Ag₇Au₂ (I4/mmm, no. 139) / DFT (r2SCAN) (remark: doubtful) / DOS near E_F (about ±0.2 eV) 0.223 states/eV per atom
Ti₃MoAl₂ (P3̄m1, no. 164) / MS-B86bl (remark: doubtful: the average over energy may be far from the value at the Fermi level itself, and can even change the other way) / DOS near E_F (about ±0.2 eV) 0.409 states/eV per atom
LaCoH₅ (Immm, no. 71), at 2 gigapascals / DFT (PBEsol) / DOS near E_F (about ±0.2 eV) 0.110 states/eV per atom
BaCrS2 (P4/nmm), +1.5% biaxial strain in the (001) plane / TM / DOS near E_F (about ±0.2 eV) 0.162 states/eV per atom / DOS spin polarization near E_F 84.01 % / highest spin moment of any atom 3.530 μ_B / E_strain 4.982 meV atom⁻¹ / average in-plane stress (tensile positive) 2.236 GPa
V₂Pt₃ (I4/mmm, no. 139) / DFT (PBEsol) / DOS near E_F (about ±0.2 eV) 0.670 states/eV per atom
Hf₂Cu₆C (Fm3̄m, no. 225) / vdW-DF-cx / DOS near E_F (about ±0.2 eV) 0.804 states/eV per atom
Sc₃Cu₂Hg (P4/mmm, no. 123) / SG4 / DOS near E_F (about ±0.2 eV) 0.727 states/eV per atom / polycrystalline shear modulus in the Voigt-Reuss-Hill approximation 43.80 GPa / modulus of elasticity (Hill average) 113.7 GPa / C11 132.1 GPa / C12 71.86 GPa / C13 75.13 GPa
BaIrO₂ (Cmcm, no. 63), -1% (010) biaxial strain / DFT (r2SCAN) / DOS near E_F (about ±0.2 eV) 0.396 states/eV per atom / E_strain 1.995 meV atom⁻¹ / average in-plane stress (tensile positive) -1.915 GPa
TaW2S6 (Cm), +0.8% uniaxial strain along [010] / r2SCAN+D3(BJ) / DOS near E_F (about ±0.2 eV) 0.282 states/eV per atom / E_strain 0.737 meV atom⁻¹ / uniaxial tensile stress (negative in compression) 1.761 GPa
Ag₂CuAl₄ (R3m, no. 160), -2% (0001) biaxial strain / TASK (remark: doubtful) / DOS near E_F (about ±0.2 eV) 0.244 states/eV per atom
In₂ZnTe₂ (P2₁/m, no. 11) / SCAN+rVV10 / DOS near E_F (about ±0.2 eV) 0.304 states/eV per atom
PtAuPb₂ (R3̄m, no. 166) / SCAN+rVV10 / DOS near E_F (about ±0.2 eV) 0.415 states/eV per atom / average band velocity magnitude at E_F 11.03 10⁵ m/s / relative energy E_rel (reference: P3̄m1 structure) 115.6 meV atom⁻¹
Cu₄ZnSn (C2/m, no. 12) / BEEF-vdW / DOS near E_F (about ±0.2 eV) 0.257 states/eV per atom
ordered PtIn₀.₇₅Al₀.₂₅ (I4/mmm, no. 139) / hybrid DFT (HSE06) / DOS near E_F (about ±0.2 eV) 0.263 states/eV per atom
InAlPSb (Pmmm, no. 47) / hybrid DFT (HSE06) / DOS near E_F (about ±0.2 eV) 0.395 states/eV per atom
Cu₂Co₃ (Fmmm, no. 69), at 5 gigapascals / DFT (PBEsol) / DOS near E_F (about ±0.2 eV) 0.971 states/eV per atom / DOS spin polarization near E_F -67.93 % / highest spin moment of any atom 1.682 μ_B
bcc hafnium / DFT (r2SCAN) / DOS near E_F (about ±0.2 eV) 1.858 states/eV per atom / average band velocity magnitude at E_F 4.017 10⁵ m/s
Co2NiAl5 (I4mm), +1.2% uniaxial strain along [100] / DFT (r2SCAN) / DOS near E_F (about ±0.2 eV) 0.473 states/eV per atom / E_strain 0.311 meV atom⁻¹ / uniaxial tensile stress (negative in compression) 1.195 GPa
RhPtCu₂Al₂ (Fmm2, no. 42) / DFT (r2SCAN) / DOS near E_F (about ±0.2 eV) 0.490 states/eV per atom
ZnMn₂CrO₆ (R3, no. 146), +0.75% (0001) biaxial strain / DFT (r2SCAN) (remark: doubtful: the cell's symmetry or starting geometry may have kept it from a lower structure) / DOS near E_F (about ±0.2 eV) 0.208 states/eV per atom / DOS spin polarization near E_F 100 %
La₂Ni₃ (Cmce, no. 64), uniaxial [001] strain of +1% / DFT (r2SCAN) / DOS near E_F (about ±0.2 eV) 0.812 states/eV per atom / E_strain 0.221 meV atom⁻¹ / uniaxial tensile stress (negative in compression) 0.337 GPa
Co₅Ni₃ (Cmmm, no. 65), uniaxial [100] strain of +2.25% / DFT (r2SCAN) / DOS near E_F (about ±0.2 eV) 0.856 states/eV per atom / DOS spin polarization near E_F -69.44 % / highest spin moment of any atom 1.939 μ_B / E_strain 0.988 meV atom⁻¹ / uniaxial tensile stress (negative in compression) 1.711 GPa
Mg₅Hf₃ (I4/mmm, no. 139) / LAK / DOS near E_F (about ±0.2 eV) 0.860 states/eV per atom
LaPtAlGe (Cmcm, no. 63), uniaxial [010] strain of +2% / DFT (r2SCAN) / DOS near E_F (about ±0.2 eV) 0.569 states/eV per atom / E_strain 1.893 meV atom⁻¹ / uniaxial tensile stress (negative in compression) 1.397 GPa
D022 niobium trialuminide, sheared by +0.75% between the [100] and [001] axes / DFT-LDA / DOS near E_F (about ±0.2 eV) 0.160 states/eV per atom / average band velocity magnitude at E_F 2.949 10⁵ m/s / E_strain 0.302 meV atom⁻¹ / shear stress 0.845 GPa
IrBiTe (Pmn2₁, no. 31) / DFT-LDA / DOS near E_F (about ±0.2 eV) 0.195 states/eV per atom
Ir₃AgCu₄ (Cm, no. 8), -0.5% (001) biaxial strain / DFT (PBEsol) / DOS near E_F (about ±0.2 eV) 1.050 states/eV per atom / E_strain 0.614 meV atom⁻¹ / average in-plane stress (tensile positive) -1.569 GPa
Ti₂V₄Pd₃ (Fmm2, no. 42), sheared by +4.5% between the [010] and [001] axes / hybrid DFT (HSE06) / DOS near E_F (about ±0.2 eV) 0.719 states/eV per atom / E_strain 7.757 meV atom⁻¹ / shear stress 3.626 GPa
NiGeS₃ (P3̄1m, no. 162) / r2SCAN+rVV10 (remark: doubtful) / DOS near E_F (about ±0.2 eV) 0.336 states/eV per atom
Sn6CO2 (P-31m) / DFT (PBEsol) / DOS near E_F (about ±0.2 eV) 0.398 states/eV per atom
LaCuGa (P6₃/mmc, no. 194) / DFT (PBEsol) / DOS near E_F (about ±0.2 eV) 1.180 states/eV per atom
Ba2Pt4GeSb3 (P-4m2), +2.4% biaxial strain in the (110) plane, other dimensions held / DFT (r2SCAN) (remark: doubtful) / DOS near E_F (about ±0.2 eV) 0.555 states/eV per atom